{"compound": "Au4GaSc2Zn", "space_group": "R-3m, rhombohedral", "method": "PET-OMat-S (machine-learned potential)", "average volume per atom [A^3/atom]": 18.0}
{"compound": "Cd4Hg3Te7", "space_group": "C2, monoclinic", "system": "S atom occupying a Te lattice site (site 5 of 7), 1 out of 14", "method": "r2SCAN", "substitutional energy [eV]": -0.31}